Simulation summary

formula  system  method  remark  result
monoclinic HfO2  substitutional Li on the Hf site, charge -2, spin 1/2, about C1 symmetry, nucleus: O with 3 Hf at 2.04 to 2.18 Å, 2.73 Å from the atom with the most spin  DFT-HSE06  this charge is never the stable one  isotropic ¹⁷O hyperfine coupling a -9.44 MHz; axial ¹⁷O hyperfine coupling b (A∥ = a + 2b) -6.75 MHz; quadrupole coupling eQVzz/h of ¹⁷O 1.25 MHz; field-gradient asymmetry η 0.83; net spin on the atom (in its Voronoi cell) 0.037 electrons; net s spin on the atom (in its PAW sphere) 0.001 electrons
monoclinic (P21/c) Hf0.5Zr0.5O2 with Cr on 6.25% of the cation sites and compensating vacancies on 1.56% of the O sites  stress-free, one quasi-random Hf15Zr15Cr2O63 cell  DFT (LDA)  not checked against measurements  mean optical permittivity 5.23
a-SiO2 surface covered with fluorine at 4.1 atoms/nm²  reaction RuO4 → RuO4 (which only trades O with the surface, and is left with no bond to it), 1.45 nm² cell  r²SCAN+rVV10  this method missed its lab check on barriers; one patch of a glass that a learned potential made; the slab has a lower form  activation barrier (from the adsorbed state) 2.33 eV; transition-state energy (relative to the separated reactants) 1.81 eV
Mg-Ta co-doped wurtzite AlN with 16.7% Mg and 8.33% Ta on the cation sites  stress-free, one quasi-random Al36Mg8Ta4N48 cell  DFT (LDA)  -  static permittivity perpendicular to c (at fixed strain) 8.86; static permittivity along c (at fixed strain) 10.90
carbon-depositing step CCCC* → CCC* + C* on the (321) face of molybdenum  -  r²SCAN+rVV10//rev-vdW-DF2  the same calculation in rev-vdW-DF2 missed its lab check; the saddle has no imaginary mode on a rigid slab  activation barrier from the adsorbed reactant 1.06 eV
a-In-Zn-O (cation ratio In:Zn = 1:3)  O atom (bonded to 3 In and 1 Zn at 2.04 to 2.26 Å), defect-free, quenched sample 4  LAK on r²SCAN geometries  such values missed their lab check; a learned potential made the glass  quadrupole coupling C_Q of ¹⁷O 2.36 MHz
AlH3(N(CH3)3)(a) → AlH2(N(CH3)3)(a) + H(a) on ruthenium(0001)  -  RPBE//rev-vdW-DF2  this method puts whole depositions too far uphill  reaction energy (each species adsorbed separately) -0.02 eV
amorphous InGaZnO4 of low density (5.24 g/cm³)  O atom (bonded to 2 In and 2 Zn; 3.44 Å from the defect) at interstitial H (charge +1; as a hydroxyl; nearest metals Ga at 2.4 Å, Ga at 2.5 Å, Ga at 2.5 Å, Ga at 2.6 Å and Zn at 2.8 Å)  LAK on r²SCAN geometries  such values missed their lab check; a learned potential made the glass  quadrupole coupling C_Q of ¹⁷O -2.75 MHz
Pb(OH)2⁻(g) → Pb(OH)(g) + OH⁻(g)  -  ωB97M-V//ωB97X-D3(BJ)  not checked against measurements  dissociation energy at 0 K 2.39 eV
the reaction W(CH3)* + O* → W(CH2)* + OH* on W(110)  -  optB88-vdW//rev-vdW-DF2  the same calculation in rev-vdW-DF2 missed its lab check  activation barrier from the separately adsorbed reactants 1.44 eV
non-crystalline In–Ga–Zn oxide with [In]:[Ga]:[Zn] = 2:2:1  O atom (bonded to 1 In and 2 Ga; 3.63 Å from the defect) at interstitial H (charge -1; as H on metal; nearest metals Ga at 1.8 Å, Zn at 1.9 Å, In at 2.0 Å, Ga at 3.3 Å and Zn at 3.7 Å)  HSE06 on r²SCAN geometries  such values missed their lab check; a learned potential made the glass; usually not the lowest form at this charge  quadrupole coupling C_Q of ¹⁷O 3.89 MHz
Si  substitutional Ru  DD-RSH-CAM  -  distance from the Ru atom to its nearest neighbour, Si (charge 0) 2.30 Å; displacement of the Ru atom from the lattice site (charge 0) 0.06 Å
clean TiN (100) facet  (2,4-dimethylpentadienyl)(ethylcyclopentadienyl)ruthenium adsorbed on a full inhibitor layer of butanethiol (bound by BuSH → C4H9S* + ½ H2; 5.6 per nm²), less one molecule per cell,, 1.78 nm² cell, gas at 10 Pa  transition-state theory on rev-vdW-DF2//r²SCAN+rVV10  not checked against measurements; its electronic state is in doubt; the reference layer relaxed to a lower form; with estimated vibrations  log10 of the equilibrium fractional coverage by the intact molecule, ignoring reactions (250 °C) -10.9
decomposition of adsorbed SiO to O and Si adatoms over silicon-terminated PtSi(011) (lattice constants ordered b < a < c)  -  harmonic transition-state theory on optB88-vdW//rev-vdW-DF2  the same calculation in rev-vdW-DF2 missed its lab check on barriers; the surface itself rearranges  log10 of the backward rate constant in s⁻¹ (300 °C, per site at unit coverages) 11.3
zinc-blende BP  substitutional Ge on the P site, charge -1, no free-carrier scattering, 1e20 defects/cm³, 300 K, relaxation-time approximation  HSE06 (partly with r²SCAN force constants) + T-matrix and Boltzmann transport  the same calculation in r2SCAN missed its lab check on dopants that give free carriers  phonon frequency (below which 50% of the heat is carried) 3.4 THz; phonon mean free path (below which 50% of the heat is carried) 730 nm
oxygen vacancy with incorporated chlorine near the interface between amorphous HfO2 and the amorphous In2O3 beneath it  6.5 Å into the amorphous In2O3 from interface 1  DFT-r2SCAN  one site in one model; a lower structure may be missing; not checked against measurements  passivation reaction energy (negative if exothermic) exchanging atoms with Cl2 molecules (Fermi level at mid-gap of amorphous In2O3) -1.69 eV; passivation reaction energy (negative if exothermic) from HCl, releasing 1/2 H2 (Fermi level at mid-gap of amorphous In2O3) -0.72 eV